DFT results

At the r²SCAN level, ordered Sr0.25Ca0.75PdP (space group #25) shows a ρ_calc of 5.133 g cm⁻³, an average nearest-neighbour interatomic distance of 2.609 Å, an a-axis lattice constant of 4.227 Å, a cell length b of 8.175 Å, a c-axis length of 7.090 Å and a mean interatomic distance between calcium and its 10 nearest neighbouring atoms of 3.160 Å. At the HSE level, ordered Cs0.5K0.5O4Br0.5Cl0.5 (space group #160) shows a ρ_calc of 3.066 g cm⁻³, an average nearest-neighbour interatomic distance of 1.789 Å, an a-axis lattice constant of 5.946 Å, a c-axis length of 22.04 Å and a mean interatomic distance between chlorine and its 4 nearest neighbouring atoms of 1.433 Å. According to r²SCAN, Ag1 Ca2 Cu1 F2 Te2 (space group #115) has a ρ_calc of 5.675 g cm⁻³, an average nearest-neighbour interatomic distance of 2.591 Å, a mean interatomic distance between copper and its 8 nearest neighbouring atoms of 2.846 Å and a mean interatomic distance between silver and its 8 nearest neighbouring atoms of 2.846 Å. At the r²SCAN level, S4 Sc5 Si1 (space group #87) shows a ρ_calc of 3.458 g cm⁻³, an average nearest-neighbour interatomic distance of 2.611 Å, an a-axis lattice constant of 8.338 Å, a c-axis length of 5.265 Å and a mean interatomic distance between sulfur and its 6 nearest neighbouring atoms of 2.641 Å. According to r²SCAN, Ga2 Se1 Si1 (space group #122) has a ρ_calc of 4.419 g cm⁻³, an average nearest-neighbour interatomic distance of 2.428 Å, an a-axis lattice constant of 5.680 Å, a c-axis length of 11.48 Å and a mean interatomic distance between silicon and its 4 nearest neighbouring atoms of 2.384 Å. At the r2SCAN+rVV10 level, Se8 Sn3 W1 (space group #164) shows a ρ_calc of 6.383 g cm⁻³, an average nearest-neighbour interatomic distance of 2.620 Å, an a-axis lattice constant of 7.649 Å, a c-axis length of 6.015 Å, a mean interatomic distance between tin and its 6 nearest neighbouring atoms of 2.733 Å and a mean interatomic distance between tungsten and its 6 nearest neighbouring atoms of 2.545 Å. According to GGA-PBEsol, ordered Na0.25Li0.75O (space group #12) has a ρ_calc of 2.361 g cm⁻³, an average nearest-neighbour interatomic distance of 1.794 Å, an a-axis lattice constant of 16.16 Å, a cell length b of 3.118 Å, a c-axis length of 6.485 Å and a conventional unit-cell parameter β of 111.8 °. According to GGA-PBEsol, Cd2 In3 P3 Se3 Zn1 (space group #8) has a ρ_calc of 5.180 g cm⁻³, an average nearest-neighbour interatomic distance of 2.479 Å, an a-axis lattice constant of 7.223 Å, a cell length b of 12.52 Å, a c-axis length of 7.248 Å and a conventional unit-cell parameter β of 109.4 °.